When a Zn atom (bonded to 4 O; 3.02 Å from the defect) at an O vacancy (charge +2; the missing O was bonded to 2 Ga and 1 Zn; nearest metals Ga at 2.2 Å, Zn at 2.3 Å, Ga at 2.6 Å, Zn at 3.0 Å and Ga at 3.3 Å) in low-density a-InGaZnO4 model with ρ = 5.24 g·cm⁻³ is calculated with r²SCAN (remark: not checked against measurements; a learned potential made the glass; the structure isn't a minimum in HSE06; includes a lasting rearrangement of the glass; without the cell's charged background, about 0.2 eV higher per unit of positive charge; with the core hole its sign may differ), the Zn 1s XPS binding energy shift (initial-state approximation) referenced to the mean of all Zn sites in the defect-free film is -0.23 eV and the Zn 1s binding energy shift in the initial-state approximation, relative to the same atom without the defect is -0.02 eV.